[RPBE] Ni3Si [#221], L1_2 structure, uniaxial tension along [111], all other stress components relaxed (remark: past the first instability in r2SCAN): true tensile stress at 25% strain = 28.3 GPa, true tensile stress at 27.5% strain = 27.9 GPa, true tensile stress at 30% strain = 27.3 GPa
[RPBE] Ti2AlN [#194], MAX-phase structure under uniaxial tensile stress along [2-1-10], lateral and shear stresses relaxed to zero: true tensile stress at 15% strain = 24.4 GPa, true tensile stress at 17.5% strain = 26.6 GPa
[RPBE] W [#229], ordered alloy with V substituting for 1 of 16 W atoms, charge-neutral W15V cell with Pm-3m symmetry, uniaxial tensile loading along [100], all other stress components relaxed to zero: true tensile stress at 1% strain = 3.92 GPa, true tensile stress at 2.5% strain = 9.28 GPa, true tensile stress at 5% strain = 16.6 GPa, true tensile stress at 7.5% strain = 22.2 GPa, true tensile stress at 10% strain = 25.8 GPa, true tensile stress at 12.5% strain = 27.4 GPa
[r²SCAN] TiSi2 [#63], C49 structure, axes a < c < b, uniaxial tension along [010], other stresses relaxed: true tensile stress at 1% strain = 1.70 GPa, true tensile stress at 2.5% strain = 4.02 GPa, true tensile stress at 5% strain = 7.49 GPa, true tensile stress at 7.5% strain = 10.5 GPa, true tensile stress at 10% strain = 13.2 GPa, true tensile stress at 12.5% strain = 15.7 GPa
[PBEsol] InAs [F-43m], under a constant hydrostatic pressure of 8 GPa, in tension along [111], other stresses relaxed, stress and strain counted from the hydrostatic state: true tensile stress at 1% strain = 0.97 GPa, true tensile stress at 2.5% strain = 2.46 GPa, true tensile stress at 5% strain = 5.02 GPa, true tensile stress at 7.5% strain = 7.64 GPa, true tensile stress at 10% strain = 10.2 GPa, true tensile stress at 12.5% strain = 12.6 GPa
[RPBE] Co [P63/mmc], in tension along [0001], other stresses relaxed (remark: past the first instability in PBEsol): true tensile stress at 12.5% strain = 26.6 GPa, true tensile stress at 15% strain = 29.0 GPa, true tensile stress at 17.5% strain = 30.7 GPa, true tensile stress at 20% strain = 31.6 GPa, true tensile stress at 22.5% strain = 32.2 GPa, true tensile stress at 25% strain = 32.4 GPa
[RPBE] Al3Sc [#221], L1₂ structure, superimposed hydrostatic tension of 2 GPa, [111] tension, other stresses relaxed, stress and strain relative to the dilated cell: true tensile stress at 1% strain = 1.43 GPa, true tensile stress at 2.5% strain = 3.33 GPa, true tensile stress at 5% strain = 5.91 GPa, true tensile stress at 7.5% strain = 7.90 GPa, true tensile stress at 10% strain = 9.44 GPa, true tensile stress at 12.5% strain = 10.5 GPa
[PBEsol] BAs [#216], under uniaxial strain perpendicular to (111), in-plane lattice parameters fixed: true tensile stress at 16.5% strain = 28.8 GPa, true tensile stress at 18% strain = 27.6 GPa
[PBEsol] BeSe [F-43m], in tension along [100], other stresses relaxed: true tensile stress at 1% strain = 1.01 GPa, true tensile stress at 2.5% strain = 2.56 GPa, true tensile stress at 5% strain = 5.23 GPa, true tensile stress at 7.5% strain = 7.96 GPa, true tensile stress at 10% strain = 10.7 GPa, true tensile stress at 12.5% strain = 13.4 GPa
[PBEsol] Ge3N4 [#176], β-Si3N4 structure, uniaxial tensile stress along [10-10]: true tensile stress at 1% strain = 2.10 GPa, true tensile stress at 2.5% strain = 5.43 GPa, true tensile stress at 5% strain = 11.1 GPa, true tensile stress at 7.5% strain = 16.8 GPa, true tensile stress at 10% strain = 22.4 GPa, true tensile stress at 12.5% strain = 27.7 GPa
[PBEsol] KTaO3 [#221], cubic perovskite, uniaxial tension along [111], lateral stresses relaxed (remark: past the first instability in r2SCAN): true tensile stress at 15% strain = 34.4 GPa, true tensile stress at 17.5% strain = 39.4 GPa, true tensile stress at 20% strain = 44.2 GPa, true tensile stress at 22.5% strain = 48.7 GPa, true tensile stress at 25% strain = 52.8 GPa, true tensile stress at 27.5% strain = 56.7 GPa
[PBEsol] TiN [#225], tensile axis ∥ [221], all other σ_ij = 0 (remark: past the first instability in r2SCAN): true tensile stress at 12.5% strain = 45.2 GPa
[r²SCAN] Mo [#229], ordered alloy formed by replacing 1 out of every 16 Mo atoms with Pt, charge-neutral Mo15Pt cell with Pm-3m symmetry, uniaxial tensile loading along [100], all other stress components relaxed to zero: true tensile stress at 12.5% strain = 22.5 GPa, true tensile stress at 15% strain = 21.3 GPa
[r²SCAN] TiAl [#123], L10 phase, relaxed tension in the [100] direction (remark: run without spin, though a magnetic state lies lower at the highest stress): true tensile stress at 1% strain = 1.36 GPa, true tensile stress at 2.5% strain = 3.45 GPa, true tensile stress at 5% strain = 6.91 GPa, true tensile stress at 7.5% strain = 10.2 GPa, true tensile stress at 10% strain = 13.0 GPa, true tensile stress at 12.5% strain = 15.4 GPa
[r²SCAN] CoAl [#221], under uniaxial strain perpendicular to (110), in-plane lattice parameters fixed (remark: run without spin, though a magnetic state lies lower at the highest stress; past the first instability in r2SCAN): true tensile stress at 15% strain = 35.6 GPa, true tensile stress at 18% strain = 38.0 GPa, true tensile stress at 21% strain = 39.3 GPa, true tensile stress at 24% strain = 39.7 GPa, true tensile stress at 27% strain = 39.4 GPa, true tensile stress at 30% strain = 38.6 GPa
[r²SCAN] SiO2 [P41212], α-cristobalite structure, in tension along [110], other stresses relaxed: true tensile stress at 1% strain = 0.58 GPa, true tensile stress at 2.5% strain = 1.50 GPa, true tensile stress at 5% strain = 3.02 GPa